Within r2SCAN+rVV10, trigonal Ga2Al2Si11C11O6 in P3m1 is found to have a formation energy per atom of -1.00 eV atom⁻¹. Within r²SCAN, monoclinic Ti3VO6 in Cc is found to have a formation energy per atom of -3.04 eV atom⁻¹. The (110) surface of orthorhombic MnCo2B in Pnma was studied in r²SCAN, where its electron work function equals 4.71 eV. Within r2SCAN+rVV10, rhombohedral LaY2S4 in R-3m is found to have a bulk modulus B of 40 GPa. As measured, BaCuSeF (P4/nmm) has a band gap of 3.0 eV (P4/nmm, 298 K, bulk, undoped) and a band gap of 3.0 eV (298 K, bulk sample, undoped). tetragonal BaCuSeF in P4/nmm was studied in HSE, where its theoretical minimum direct band gap equals 2.54 eV and its bandgap calculated with spin–orbit coupling (SOC) equals 2.46 eV. Within rev-vdW-DF2, orthorhombic WMoS4 in Amm2 is found to have an atomic volume of 18.0 A^3/atom. monoclinic AgZn6AlTe2S6 in Cm was studied in the study of doping limits (r2SCAN, against HSE06's band edges), where its CBM energy minus n-type Fermi-level pinning energy equals 0.97 eV, its p-type pinning level E_pin − E_VBM equals 0.92 eV and its minimum of the electron and hole doping limits equals 0.92 eV. CdPdSn2O7 in Cmcm was studied in r2SCAN+rVV10, where its theoretical band gap Eg equals 1.48 eV.